Formula & Symmetry & Theory & Formation energy [eV/atom] \\
\hline
tetragonal LaLuZn$_2$ & P4/mmm, tetragonal & r2SCAN & -0.34 \\
monoclinic copper gallium sulfide (CuGaS$_2$) & P2$_1$/m, monoclinic & r²SCAN+rVV10 & -0.48 \\
triclinic TaO$_2$(ClO$_2$) & P1, triclinic & r²SCAN+rVV10 & -1.64 \\
TcMgB₄ & Immm & r2SCAN & -0.29 \\
RbPtTe & P63/mmc & r2SCAN & -0.66 \\
tetragonal Y$_2$Sc$_2$Ge$_2$C & I4/mmm, tetragonal & r2SCAN & -1.01 \\
CsCl-type LaIn & - & r2SCAN & -0.64 \\
orthorhombic CsLi$_2$Sb & Pmmn, orthorhombic & r2SCAN & -0.71 \\
orthorhombic As$_2$O & Pmn2$_1$, orthorhombic & rev-vdW-DF2 & -0.49 \\
ScAlC & Cmcm & r²SCAN+rVV10 & -0.62 \\
monoclinic SnICl & P2$_1$/m, monoclinic & rev-vdW-DF2 & -0.85 \\
LiBeBN2 & Cm & r2SCAN & -1.09 \\
tetragonal V$_2$Os & I4/mmm, tetragonal & r2SCAN & -0.42 \\
tetragonal Sc$_2$WO$_6$ & P4$_2$/mnm, tetragonal & r2SCAN & -3.20 \\
Hf2ON2 & Ibca & r2SCAN & -2.46 \\
tetragonal Ta$_4$AlC$_5$ & I4/m, tetragonal & PBE & -0.43 \\
orthorhombic BaAg$_2$Cu$_2$S$_3$ & Cmcm, orthorhombic & r2SCAN & -0.75 \\
monoclinic SrCa$_2$C$_3$S & P2$_1$, monoclinic & BEEF-vdW & -0.71 \\
BiNi3S3 & C2 & r2SCAN & -0.34 \\
rhombohedral Ba$_2$La$_2$ZnW$_2$O$_{12}$ & R-3, rhombohedral & r2SCAN & -2.98 \\
MgAu5 & P-62m & r2SCAN & -0.26 \\
orthorhombic Ba$_2$BiSbAs & Imm2, orthorhombic & r²SCAN+rVV10 & -1.03 \\
rhombohedral Mo$_2$Ag$_5$Zn$_{13}$ & R-3m, rhombohedral & r2SCAN & -0.01 \\
cubic Ti$_2$FeOs & Fm-3m, cubic & r2SCAN & -0.51 \\